Calculated properties

* Mg2ZnS3 (Cc), substitutional antimony on the magnesium site (SbMg) (site 2 of 2), on 1 of 12 sublattice sites: r2SCAN net spin moment of the cell 1 μB, largest spin moment on one atom 0.331 μB
* BaCo2Ga5 (Immm), (100) surface, 4.0 Å film: PBEsol work function 3.11 eV
* Mg3La4 (Cmmm), substitutional tin on the magnesium site (SnMg), on 1 of 12 sublattice sites: mBEEF (remark: doubtful: it includes the strain energy of another functional's geometry) substitution energy -1.75 eV
* Sc6Ru5Co (Immm): AM05 density of states within about 0.4 eV of the Fermi level 0.965 states/eV per atom
* InAu2Sb(11-20) surface (P-6m2), 8.6 Å slab: MS-B86bl (remark: doubtful: it includes the strain energy of another functional's geometry) surface energy 0.63 J/m2
* Ba5Ca(110) surface (Amm2), 9.1 Å slab: r2SCAN density of states within about 0.2 eV of the Fermi level 1.557 states/eV per atom
* Tl6SI4 (P4/mnc), Te substituting for I, 1 in 16: LDA (remark: doubtful) net spin moment of the cell 0.373 μB, largest spin moment on one atom 0.176 μB
* ScAgTe2(11-20) surface (R3m), 4.2 Å slab: HISS+SOC calculated smallest direct gap 2.663 eV
* MoNi2Si3(11-20) surface (R3m), 3.7 Å slab: PBEsol density of states within about 0.2 eV of the Fermi level 0.648 states/eV per atom
* Nb5Ge(010) surface (Cmmm), 20.3 Å slab: r2SCAN density of states within about 0.2 eV of the Fermi level 0.933 states/eV per atom
* TiNbGaC (P-6m2), neutral titanium antisite on the niobium site (TiNb), 32 atoms per supercell: r2SCAN+SOC density of states within about 0.4 eV of the Fermi level 0.313 states/eV per atom
* Sc5Bi(100) surface (Cmmm), 4.5 Å slab: HSEsol+SOC (remark: doubtful: it includes the strain energy of another functional's geometry) surface energy 1.11 J/m2
* Rb2KOCl (Cmcm): r2SCAN volume 29.0 Å³/atom
* Nb4GaC2P (P-6m2), neutral niobium self-interstitial (Nb_i), 32 atoms per supercell: r2SCAN largest shift of a host atom 1.948 Å
* In3Se4 (P-43m), substitutional aluminum on the indium site (AlIn), 16.7% Al substitution: PBEsol+D3(BJ) density of states within about 0.4 eV of the Fermi level 0.256 states/eV per atom
* PtPd2Ag3 (P-3m1): PET-OMat-S (machine-learned potential) shear modulus (Hill average) 40.13 GPa, Young's modulus (Hill average) 109.3 GPa, elastic constant C11 200.8 GPa, elastic constant C12 105.0 GPa, elastic constant C13 91.80 GPa, elastic constant C33 208.2 GPa
* FeSi2 (iron disilicide) (Cmce), substitutional palladium on the silicon site (PdSi) (site 2 of 2), on 1 of 16 sublattice sites: r2SCAN substitution energy 2.18 eV
* Cu8Au (Immm): PET-OMAD-S (machine-learned potential) volume 12.1 Å³/atom
* Ga4Al2PAs5 (P1), neutral arsenic antisite on the aluminum site (AsAl) (site 1 of 2), pure-element reservoirs, 24-atom supercell: r2SCAN defect formation energy 2.84 eV
* RbTlZn2Sb2 (P-3m1): MACE-MPA-0 (machine-learned potential) (remark: without LO-TO splitting) top optical phonon 188 cm-1
* PdZrMoSe6 (Cm), neutral interstitial boron (B_i), 27 atoms per supercell: OFR2 density of states within about 0.4 eV of the Fermi level 0.309 states/eV per atom
* Ir5CoAl4 (P4/mmm), (110) surface, 4.2 Å film: PBEsol+DMFT calculated band gap 0.00 eV
* MoIr3Al2(101) surface (P4/mmm), 13.8 Å slab: HSE06 (remark: doubtful: it includes the strain energy of another functional's geometry) surface energy 2.85 J/m2
* Sr2CaPbSe4 (P2/m), neutral Sr vacancy (site 2 of 2), 32-atom cell, from the pure elements: r2SCAN defect formation energy 7.01 eV